## V_O + H near the interface of a-ZrO2 on a-Al2O3, 0.1 Å from interface 1 on the amorphous Al2O3 side
r²SCAN results
remark: one site in one model; the defect moves or rebonds away from this site; not checked against measurements
E_bind of H (isolated-atom reference, positive = stable against loss of the atom), EF at the amorphous ZrO2 CBM: 2.86 eV

## Q³ α-cristobalite SiO2(101) surface (4.9 SiOH nm⁻²), band of the Si-O stretch of OH bonded to Si (mixed with the motion of the slab's own bonds; 3 modes per cell) at the reacting site after the step O-H* + HfI4 → O-HfI3* + HI, slab model with a cell area of 1.6 nm²
PBEsol results
remark: not checked against measurements; the product may have lower forms
infrared intensity I⊥ (per cell, field perpendicular to the surface plane): 29 km/mol

## a-Si2N2O (1.7 NH2 nm⁻², 3.4 OH nm⁻², 3.4 NH nm⁻²), etch step (*O)SiF3 + HF(g) + HF(g) → *OH + HF(g) + SiF4(g) (HF breaking the last Si-O back bond, with a second HF as the proton's relay; once the site has reacted with 2 HF; the site also has a dative bond to *NH2), at the Si initially bonded to F at 1.64, 1.64 and 1.67 Å, N at 1.75 Å and O at 1.77 Å, breaking its 1.77 Å bond, 1.18 nm² cell
HSE06-D3(BJ)//r2SCAN+rVV10 results
remark: its edge-sharing tetrahedra may be unusually reactive; one patch of a glass that a learned potential made; one site of one small amorphous model; the reference surface relaxed to a lower form; the surface is metastable, as it has a lower form
calculated electronic band gap of the thin slab model at the end of the step, including surface states, with any evolved gas removed: 4.93 eV
slab HOMO energy vs. vacuum after reaction, with any gas-phase product removed: -5.92 eV
lowest unoccupied eigenvalue of the reacted slab, referenced to the vacuum level, with no gas-phase products present: -0.99 eV

## β-ZrF4(-111), reaction ZrH3* + F* + SiH4(g) → ZrH4* + SiH3F(g) at a top Zr atom (originally bonded to 6 F), 1.80 nm² cell
rev-vdW-DF2//r2SCAN+rVV10 results
remark: not checked against measurements
reaction energy of the ligand uptake step: 0.28 eV

## AlP (F-43m) at 6.25% Te occupancy of the P site (1.5×10²¹ Te atoms per cm³), periodically doped with neutral impurities, r2SCAN cell parameters from before doping, excluding SOC
TASK on r2SCAN geometries results
remark: not checked against measurements
rigid-band Fermi level above the CBM of the pristine host at the same electron density: 0.550 eV
density of states at EF with the host bands unperturbed and EF shifted to give the same electron concentration: 5.1e+21 per eV per cm³

## Ba,Ta-codoped polar orthorhombic HfO2 (Pca2₁) with 6.25% Ba and 12.5% Ta on the cation sites, all stresses relaxed to zero, one SQS model Hf26Ta4Ba2O64, homogeneous (not domain-wall) switching with polar and spacer layers swapped
PBEsol results
remark: not checked against measurements
ferroelectric switching barrier: 52.3 meV per formula unit
relative energy of the reversed state (initial state = 0, dopants not redistributed): -6.0 meV per formula unit
spontaneous polarisation along c, taken as half the switched charge: 49.2 μC cm⁻²

## amorphous InGaO_x (In/Ga = 1/5), Ga atom (bonded to 5 O; 3.65 Å from the defect) at an O vacancy (charge 0; the missing O was bonded to 1 In and 2 Ga; nearest metals In at 1.4 Å, Ga at 1.5 Å, Ga at 2.5 Å, In at 3.4 Å and Ga at 3.6 Å)
LAK on r2SCAN geometries results
remark: such values missed their lab check; a learned potential made the glass; the sign means little, as η is near 1
⁷¹Ga C_Q: -21.3 MHz

## amorphous In-Ga-Zn-O (In:Ga:Zn = 2:3:1), O atom (bonded to 1 In, 1 Ga and 1 Zn; to 1 In, 1 Ga and 2 Zn without the defect; 3.25 Å from the defect) at an O vacancy with one H 4.2 Å away (charge -1; as H on metal; the missing O was bonded to 2 In and 2 Ga; the metals nearest to the vacant site are In at 1.6 Å, Zn at 1.8 Å, Ga at 1.9 Å, Ga at 3.1 Å and Ga at 3.6 Å)
LAK on r2SCAN geometries results
remark: such values missed their lab check; a learned potential made the glass; it may ionize in a larger cell; metals trap two of the electrons, and in HSE06 such forms are almost never as stable as charge +1
C_Q(¹⁷O): 5.40 MHz